First-principles data

Ba2MgF6 (space group I4/mmm) by the Bethe-Salpeter equation (on r²SCAN's bands) -> BSE binding energy of the lowest singlet exciton 1.276 eV, splitting between the lowest singlet and the lowest bright exciton 612 meV, total oscillator strength per unit volume of the lowest-energy bright exciton 0.57 per nm³, oscillator strength of the first bright exciton along its strongest polarization direction 0.9 per nm³, E(S_1) − E(T_1) 51.8 meV
Li2SiF6 (space group P312) by the Bethe-Salpeter equation (on r²SCAN's bands) -> BSE binding energy of the lowest singlet exciton 2.209 eV, splitting between the lowest singlet and the lowest bright exciton 0.000 meV, splitting between the lowest singlet and the first non-dark singlet 0.000 meV, total oscillator strength per unit volume of the lowest-energy bright exciton 0.14 per nm³, oscillator strength of the first bright exciton along its strongest polarization direction 0.2 per nm³, E(S_1) − E(T_1) 372.9 meV
double perovskite LiBa2ReO6 (space group No. 225), gap: G0W0 by the Bethe-Salpeter equation (on r²SCAN's bands) -> BSE binding energy of the lowest singlet exciton 1.115 eV, splitting between the lowest singlet and the lowest bright exciton 559 meV, splitting between the lowest singlet and the first non-dark singlet 559 meV, total oscillator strength per unit volume of the lowest-energy bright exciton 1.15 per nm³, oscillator strength of the first bright exciton along its strongest polarization direction 1.2 per nm³, E(S_1) − E(T_1) 479.8 meV
Cs2PbF6 (space group No. 164) by the Bethe-Salpeter equation (on r²SCAN's bands) -> BSE binding energy of the lowest singlet exciton 2.702 eV, splitting between the lowest singlet and the lowest bright exciton 439 meV, total oscillator strength per unit volume of the lowest-energy bright exciton 0.60 per nm³, oscillator strength of the first bright exciton along its strongest polarization direction 1.8 per nm³, E(S_1) − E(T_1) 719.0 meV
lithium fluoroborate (LiBF4) (space group No. 141), gap: G0W0 by the Bethe-Salpeter equation (on r²SCAN's bands) -> BSE binding energy of the lowest singlet exciton 2.133 eV, splitting between the lowest singlet and the lowest bright exciton 515 meV, splitting between the lowest singlet and the first non-dark singlet 515 meV, total oscillator strength per unit volume of the lowest-energy bright exciton 3.70 per nm³, oscillator strength of the first bright exciton along its strongest polarization direction 5.5 per nm³, E(S_1) − E(T_1) 312.8 meV
Ba2Hf3O8 (space group Cmmm) by the Bethe-Salpeter equation (on r²SCAN's bands) -> BSE binding energy of the lowest singlet exciton 0.523 eV, splitting between the lowest singlet and the first non-dark singlet 29 meV, E(S_1) − E(T_1) 13.5 meV
SrHgO2 (space group No. 166) by the Bethe-Salpeter equation (on r²SCAN's bands) -> BSE binding energy of the lowest singlet exciton 1.225 eV, E(S_1) − E(T_1) 440.5 meV
titania(B) by the Bethe-Salpeter equation (on r²SCAN's bands) -> BSE binding energy of the lowest singlet exciton 0.736 eV, splitting between the lowest singlet and the lowest bright exciton 8 meV, splitting between the lowest singlet and the first non-dark singlet 8 meV, total oscillator strength per unit volume of the lowest-energy bright exciton 0.47 per nm³, oscillator strength of the first bright exciton along its strongest polarization direction 1.4 per nm³, E(S_1) − E(T_1) 38.5 meV [expt.: TiO2 (rutile, P42/mnm): exciton binding energy 6 meV]
BaHgO2 (space group No. 194) by the Bethe-Salpeter equation (on r²SCAN's bands) -> BSE binding energy of the lowest singlet exciton 1.136 eV, splitting between the lowest singlet and the lowest bright exciton 822 meV, total oscillator strength per unit volume of the lowest-energy bright exciton 0.28 per nm³, oscillator strength of the first bright exciton along its strongest polarization direction 0.8 per nm³, E(S_1) − E(T_1) 402.3 meV
NaLiS (space group No. 129) by the Bethe-Salpeter equation (on r²SCAN's bands) -> BSE binding energy of the lowest singlet exciton 0.365 eV, splitting between the lowest singlet and the lowest bright exciton 0.000 meV, total oscillator strength per unit volume of the lowest-energy bright exciton 3.19 per nm³, oscillator strength of the first bright exciton along its strongest polarization direction 4.8 per nm³, E(S_1) − E(T_1) 55.5 meV
Cs4K2(O2)3 (space group No. 71), gap: HSE06 by the Bethe-Salpeter equation (on r²SCAN's bands) -> BSE binding energy of the lowest singlet exciton 1.329 eV, splitting between the lowest singlet and the lowest bright exciton 0.000 meV, total oscillator strength per unit volume of the lowest-energy bright exciton 0.11 per nm³, oscillator strength of the first bright exciton along its strongest polarization direction 0.3 per nm³, E(S_1) − E(T_1) 876.0 meV
NaLi(BF4)2 (space group C2/m) by the Bethe-Salpeter equation (on r²SCAN's bands) -> BSE binding energy of the lowest singlet exciton 2.242 eV, splitting between the lowest singlet and the lowest bright exciton 0.000 meV, splitting between the lowest singlet and the first non-dark singlet 0.000 meV, total oscillator strength per unit volume of the lowest-energy bright exciton 0.26 per nm³, oscillator strength of the first bright exciton along its strongest polarization direction 0.8 per nm³, E(S_1) − E(T_1) 224.8 meV